First-principles data

O vacancy occupied by two H in amorphous In-Ga-Zn oxide with In:Ga:Zn = 4:1:1, mean over sites by HSE06 (relaxed in HSE06) + transition-state theory with r2SCAN prefactors (remark: a learned potential made the glass; not checked against measurements; in r2SCAN it would probably ionise first at some sites; a larger cell would probably lower r2SCAN's barrier at most sites) => log10 of the lowest-barrier hop rate per second, two H on metals → H2, charge 0, 100 °C -4.0, log10 of the lowest-barrier hop rate per second, two H on metals → H2, charge 0, 250 °C 1.1, log10 of the lowest-barrier hop rate per second, two H on metals → H2, charge 0, 400 °C 3.9
IrAl (Pm-3m), glide on (110) with slip vector 1/2[1-11], under 3% tensile strain along the plane's normal, counting the work against that constant stress by PBEsol on r2SCAN geometries (remark: not checked against measurements) => γ-surface energy at the full slip vector, atoms relaxed only perpendicular to the slip plane 950 mJ/m²
single Au adatom on bare Ti-terminated TiN(111) by rev-vdW-DF2 (remark: the program warned about an electronic state) => closest Ti separation at the energetically most favourable adsorption site 2.66 angstrom, had at the global-minimum site (zero at the clean surface's outermost atom) 2.01 angstrom, net Bader charge at the lowest-energy adsorption site -0.86 e, unsigned Hirshfeld spin moment of the adatom in its ground-state adsorption site 0.10 μB
the gas-phase abstraction Ru(CH2CHCHCH2)(PhEt) + CH3 → Ru(cyclo[C(CHCH3)CHCHCHCHCH])(CH2CHCHCH2) + CH4, PhEt: ethylbenzene by transition-state theory with Eckart tunneling on ωB97M-V//ωB97X-D3(BJ) (remark: not checked against measurements) => log10 k_HPL at 100 °C (k in cm³/molecule/s) -18.1, log10 k_HPL at 200 °C (k in cm³/molecule/s) -17.2, log10 k_HPL at 300 °C (k in cm³/molecule/s) -16.5, log10 k_HPL at 400 °C (k in cm³/molecule/s) -16.0
amorphous InGaZnO4, O atom (bonded to 1 Ga and 3 Zn; 3.56 Å from the defect) at an O vacancy (charge +2; the missing O was bonded to 1 In, 1 Ga and 1 Zn; nearest metals In at 2.2 Å, Ga at 2.4 Å, Zn at 2.7 Å, Zn at 2.8 Å and In at 3.2 Å) by HSE06 on r2SCAN geometries (remark: such values missed their lab check; a learned potential made the glass) => ¹⁷O QCC (C_Q) 3.36 MHz
β-Si3N4(0001) slab terminated by 6.0 NH2 and 6.0 NH per square nanometer of surface, Si atom (in Cl2Si; bonded to 2 Cl, and to 2 N of the surface) of the adsorbed product of the step N-H* + N-SiCl3* → (N)2SiCl2* + HCl (earlier: SiCl4 binds at N-H and loses Cl as HCl), coverage 0.67 per nm² by r2SCAN ΔSCF on r2SCAN+rVV10 geometries (remark: its lab check passed, but had no case like this; the product may have lower forms) => Si 2p3/2 core-electron binding energy (CEBE) from the adsorbate-free substrate's vacuum level on a scale anchored to one measured line 106.41 eV, ΔEB(Si 2p3/2) relative to the substrate line 1.74 eV, ΔBE_initial(Si 2p3/2) vs. substrate peak 1.63 eV, final-state contribution to the Si 2p3/2 core-level shift relative to the substrate peak 0.11 eV
alpha-quartz SiO2 (P3_221), Mg atom occupying a Si lattice site paired with a N atom occupying an O lattice site, charge 0, spin 1/2, about C1 symmetry, nucleus: O with 1 Si at 1.56 Å and 1 Mg at 1.85 Å, 2.85 Å from the atom with the most spin by HSE => isotropic part of the ¹⁷O hyperfine tensor -3.21 MHz, A_dip(¹⁷O) (A∥ = A_iso + 2A_dip) -2.93 MHz, eQV_zz/h at the ¹⁷O nucleus -2.42 MHz, EFG asymmetry parameter η 0.48, site spin magnetisation (Voronoi-cell integration) 0.015 electrons, net s-electron spin within the atom's projector augmented-wave sphere 0.001 electrons
wurtzite GaN (P6_3mc), N on the Ga site, net spin 1 μB at charge +3 and 0 μB at charge +2 by DD-r2SCAN => (3+/2+) CTL above the VBM 0.60 eV, (3+/2+) CTL below the CBM 3.09 eV
fluorine-passivated α-Al2O3(0001) with 10.2 fluorine atoms per nm², reaction Al* + F* + Ga(NMe2)3(g) → Al(NMe2)* + GaF(NMe2)2(g) at a top Al atom (originally bonded to 3 F and 3 O), in a rebuilt form of the surface, 1.37 nm² cell by RPBE//r2SCAN+rVV10 (remark: not checked against measurements; the starting site has a lower form; the surface has many rebuilt forms, and lower ones may exist) => reaction energy ΔE for taking up the ligand -0.41 eV
Si–Ni pair (neutral atoms, isolated), lowest electronic state found, relative to the separate atoms by scalar-relativistic LDA (remark: not checked against measurements) => E_int at R = 0.5 Å 761.4 eV, E_int at R = 0.6 Å 438.1 eV, E_int at R = 0.7 Å 258.1 eV, E_int at R = 0.8 Å 147.0 eV, E_int at R = 0.9 Å 83.80 eV, E_int at R = 1 Å 48.65 eV
the gas-phase reaction WF6 → WF5 + F by optB88-vdW//PBE0-D3(BJ) => enthalpy of reaction at 298 K 542.0 kJ/mol
wz-GaN with a cation-site B concentration of 8.33%, (0001) film at -2% biaxial strain, one quasi-random Ga44B4N48 cell, single domain by LDA (remark: not checked against measurements) => second-order elastic constant C11 426 GPa, second-order elastic constant C12 176 GPa, second-order elastic constant C13 115 GPa, second-order elastic constant C33 466 GPa, second-order elastic constant C44 100 GPa
AlSb (F-43m), slip by 1/2[1-10] on (111), in the shuffle set, under 2% tensile biaxial strain in the plane by LDA on r2SCAN geometries (remark: not checked against measurements) => unstable SFE with both in-plane and out-of-plane relaxation 814 mJ/m²
diamond cubic Si (Fd-3m), H interstitial defect, net spin 1 μB at charge 0 and 0 μB at charge -1, in a metastable form at charge 0 by DD-r2SCAN (remark: one charge is never the lowest (negative U); such values missed their lab check) => emission FWHM at 0 K for electron capture in charge state 0 0.15 eV, free-to-bound emission linewidth at 0 K (hole capture in charge state -1) 0.13 eV
clean (111) surface of copper, reaction [C5H4N]* + Hf(MeCp)2Me(OMe) → Me* + [C5H4N]Hf(MeCp)2(OMe)* (Hf(MeCp)2Me(OMe) = methoxo(methyl)bis(methylcyclopentadienyl)hafnium) at a full inhibitor layer of pyridine (bound by pyridine → C5H4N* + ½ H2; 4.7 per nm²), less one molecule per cell,, 1.48 nm² cell by optB88-vdW//r2SCAN+rVV10 (remark: not checked against measurements; from a constrained structure, not a true saddle) => apparent activation energy relative to the separated reactants 1.38 eV, activation barrier from the adsorbed state 2.60 eV
Al–I pair (neutral atoms, isolated), lowest electronic state found, relative to the separate atoms by scalar-relativistic MP2 (remark: not checked against measurements) => E_int at R = 0.25 Å 7378.3 eV, E_int at R = 0.3 Å 4921.7 eV, E_int at R = 0.35 Å 3417.9 eV, E_int at R = 0.4 Å 2413.9 eV, E_int at R = 0.45 Å 1748.5 eV, E_int at R = 0.6 Å 772.8 eV
Zn and Sn co-doped wurtzite AlN (8.33% and 8.33% of cation sites, respectively), stress-free, one quasi-random Al40Zn4Sn4N48 cell, single domain by GGA-PBEsol (remark: the same calculation in r2SCAN+rVV10 missed its lab check) => piezoelectric charge constant d33 6.8 pm/V, piezoelectric charge constant d31 -2.9 pm/V, piezoelectric charge constant d15 -3.9 pm/V, effective thin-film piezoelectric constant d33,f, clamped in plane, along c 4.92 pm/V
bare TiN(100) surface versus an amorphous SiO2 surface with 4.1 OH per nm², initial uptake of bis(tert-butylimido)bis(dimethylamido)molybdenum after the inhibitor 3-hexyne (100 Pa; a full layer wherever it stays), precursor at 10 Pa by transition-state theory on optB88-vdW//r2SCAN+rVV10 (no better than guessing on published processes) (remark: r2SCAN+rVV10 missed its lab check on sticking probabilities; first steps on ideal surfaces, not a film's selectivity; one patch of a glass that a learned potential made; the limits are for a further step that takes 1 s or no time; the slab has a lower form; this approach missed its lab check on selectivity; uptake on SiO2 may be too high; uptake on TiN(100) is rough) => lower bound on log10 of the TiN(100):SiO2 uptake-rate ratio at 350 °C -24.6, upper limit of lg(R_TiN(100)/R_SiO2) at T = 350 °C -22.4
polar orthorhombic (Pca21) Hf0.5Zr0.5O2 with Si on 6.25% of the cation sites, (111) film at -1% biaxial strain, one quasi-random Hf15Zr15Si2O64 cell, uniform polarization reversal through the tetragonal structure by r2SCAN+rVV10 (remark: not checked against measurements; the path passes a structure below both polar states; the tetragonal structure is distorted) => transition-state energy for polarization switching, relative to the initial polar state 19.6 meV per formula unit
one zinc atom on an unsupported, defect-free monolayer of 1T-ZrS2 by HSE06+rVV10 on r2SCAN+rVV10 geometries (remark: not checked against measurements) => activation energy for penetration of the sheet from the site where it lands 2.71 eV
gas-phase ion-pair formation e⁻ + Mo(MeCp)(CO) → Mo(CO)⁺ + MeCp⁻ + e⁻ by PBE0-D3(BJ)//ωB97X-D3(BJ) (remark: not checked against measurements; a ground state's spin is unsure) => thermochemical threshold at 0 K 8.85 eV
the transition state of the gas-phase reaction MoO2Br2 + SiH(OSiH3)3 → MoH(O)(OSi(OSiH3)3)Br2, singlet path; second reactant: a molecular model of a hydride; surface modeled: silica by ωB97X-D3(BJ) => unsigned imaginary frequency νi 204 cm-1, molybdenum–silicon interatomic distance for the additional bond joining the reactants 2.83 angstrom, Mayer bond order (MBO) of the additional Mo–Si bond linking the reactants 0.25, total Hirshfeld charge of the reactant 1 fragment -0.01 e
zb-AlN supercell with Be substituted at 6.25% of the cation positions and 2.08% of the N positions emptied to compensate, stress-free, one quasi-random Al45Be3N47 cell by r2SCAN+rVV10 (remark: not checked against measurements) => ΔE relative to wurtzite 27.6 meV per formula unit
gaseous SiF4(NH3) by PBE0-D3(BJ) => molecular dipole moment 6.04 D, energy of the highest occupied molecular orbital -10.35 eV, calculated E_LUMO − E_HOMO 9.42 eV, vibrational zero-point energy 137.0 kJ/mol, standard molar entropy S°_m(298 K) 340 J/(mol K), wavenumber of the strongest IR-active mode in the harmonic approximation 956 cm-1
anatase TiO2 with 2 In for Ti and 1 Mo for Ti in 8 formula units, lowest arrangement found, stress-free, space group P1, the ideal anatase cell's axes a ≤ b by LDA (remark: the same calculation in PBEsol on the r2SCAN+rVV10 structure missed its lab check) => electronic contribution to the permittivity along a 6.18, ion-clamped dielectric constant along b 5.92, optical dielectric constant along the c axis 5.75
Mo(N(CH3)2)2 adsorbed on Mo(321) by r2SCAN+rVV10//rev-vdW-DF2 (remark: the same calculation in rev-vdW-DF2 missed its lab check) => energy of formation from Mo(s), CH4(g), NH3(g) and H2(g) 1.61 eV
Cl on O's site in amorphous In-Zn oxide (In:Zn = 1:1), at an O site originally bonded to Zn at 1.95 Å, In at 2.05 Å, In at 2.11 Å by HISS (remark: a learned potential made the glass; not checked against measurements; one site in one model; includes a lasting rearrangement of the glass) => energy change on filling the oxygen vacancy from ½Cl2 (charge 0 before and +1 after, Fermi level at the conduction band edge, negative if favourable) -1.81 eV, energy change on filling the oxygen vacancy from ½Cl2 (charge +2 before and +1 after, Fermi level at the conduction band edge, negative if favourable) -2.39 eV
gaseous chlorodimethylindium (InMe2Cl), Cl atom (bonded to In), isolated molecule by r2SCAN on r2SCAN+rVV10 geometries => Cl Bader charge (ground state) -0.66 e, QTAIM charge of Cl in the presence of the core hole, including the hole's charge 0.09 e
gaseous AlBr3(CO)⁺, doublet, cation of: tribromo(carbonyl)aluminium by ωB97X-D3(BJ) => Hirshfeld atomic charge of Al 0.45 e, lowest Hirshfeld (stockholder) charge at any one bromine centre -0.04 e, max. Hirshfeld charge on one Br atom 0.14 e, charge on the carbonyl ligand from Hirshfeld population analysis 0.30 e, spin population (Hirshfeld) of the aluminum atom 0.01, lowest Hirshfeld spin population on a single Br atom 0.00
B at the coincidence interface of Cu(111) with N-terminated TiN(111), substituting on the most open Cu site, one solute atom per 0.66 nm², matched at 4:3 surface cells, rotated by 30°, TiN strained by -2.4% and -2.4% by r²SCAN (remark: not checked against measurements; an idealized interface, with no sites tried inside the TiN) => segregation energy with respect to the interstitial solute in bulk Cu (negative if bound) 0.12 eV
an O vacancy near the interface of Al2O3 on Ge(001), 3.5 Å into the amorphous Al2O3 from interface 1, the upper (001) face of Ge against Al2O3, at a site bonded to 3 Al by HSE (remark: one site in one model; one charge is only metastable; includes a wider rearrangement of the stack; not converged with the cell's size; a lower structure may be missing; this method missed its lab check) => +2/0 trap level above the valence band edge of amorphous Al2O3 3.77 eV, depth of the (+2/0) defect level below the conduction band edge of amorphous Al2O3 1.67 eV
gaseous HfH2F, name: fluorodihydridohafnium by ωB97M-V without VV10//ωB97X-D3(BJ) (remark: a structure keeps a stray imaginary mode) => electric dipole moment 0.40 D